[harmonic transition-state theory on RPBE//rev-vdW-DF2] the reaction SiHCl3* → SiHCl2* + Cl* on Mo(111) (remark: it probably has a faster way to split; the saddle is mainly another motion than the bond's breaking; the reactant is unbound in this method, so this means little): log10 k_fwd (s⁻¹) at 200 °C = 9.0, log10 k_fwd (s⁻¹) at 300 °C = 9.6, log10 k_fwd (s⁻¹) at 400 °C = 10.0
[harmonic transition-state theory on RPBE//rev-vdW-DF2] dissociation step *Ir(C2H5)F5 → *IrF5 + *C2H5 on the (111) facet of Ir (remark: only an estimate, as no saddle converged): log10 k_fwd (s⁻¹) at 200 °C = -6.6, log10 k_fwd (s⁻¹) at 300 °C = -3.2, log10 k_fwd (s⁻¹) at 400 °C = -0.8, log10 of the site-normalized backward rate constant in s⁻¹ at unit coverages, 300 °C = -1.7
[harmonic transition-state theory on rev-vdW-DF2] elementary step Ru(CH2C(CH)CH2)(ads) → Ru(ads) + CH2C(CH)CH2(ads) on the Ru(0001) surface (remark: this method missed its lab check on barriers): log10 k_fwd (s⁻¹) at 200 °C = 5.8, log10 k_fwd (s⁻¹) at 300 °C = 7.1, log10 k_fwd (s⁻¹) at 400 °C = 8.0, log10 of the site-normalized backward rate constant in s⁻¹ at unit coverages, 300 °C = 8.9
[harmonic transition-state theory on rev-vdW-DF2] step acac → CH3C(O)CHC(CH2)O + H with all species adsorbed on rhodium (211), acac: acetylacetonate (remark: this method missed its lab check on barriers): log10 k_fwd (s⁻¹) at 200 °C = 7.7, log10 k_fwd (s⁻¹) at 300 °C = 8.5, log10 k_fwd (s⁻¹) at 400 °C = 9.0, log10 of the site-normalized backward rate constant in s⁻¹ at unit coverages, 300 °C = 6.4
[harmonic transition-state theory on optB88-vdW//rev-vdW-DF2] loss of one H atom from adsorbed CNH2 to the surface, forming CNH* and H*, on Al-terminated CuAl2(001) (θ phase) (remark: the same calculation in rev-vdW-DF2 missed its lab check on barriers): log10 k_fwd (s⁻¹) at 200 °C = 2.3, log10 k_fwd (s⁻¹) at 300 °C = 4.2, log10 k_fwd (s⁻¹) at 400 °C = 5.6, log10 of the site-normalized backward rate constant in s⁻¹ at unit coverages, 300 °C = 2.8